Computed values

cubic silicon (Fd-3m), potassium interstitial at the 90° Shockley partial, Burgers vector 1/6⟨112⟩, line along ⟨110⟩, glide plane (111), core structure: glide set, with the single-period reconstruction, one defect per 15.4 Å of line by HSE06 on r²SCAN geometries (remark: the same calculation in r2SCAN missed its lab check; the clean core has a lower form, which was corrected for) → dislocation binding energy of the defect with charge +1, positive if attractive 2.83 eV
cubic silicon carbide (F-43m), helium interstitial at the C-core Lomer edge dislocation, Burgers vector 1/2⟨110⟩, line along ⟨110⟩, glide plane (001), core structure: 5/7 ring, one defect per 12.3 Å of line by HSE06 on r²SCAN geometries (remark: the same calculation in r2SCAN missed its lab check in Si; the crystal between the cell's cores is strongly sheared) → dislocation binding energy for a Fermi level 0.34 eV above the valence band maximum, positive if attractive 1.43 eV, dislocation binding energy for a Fermi level 2.18 eV above the valence band maximum, positive if attractive 1.43 eV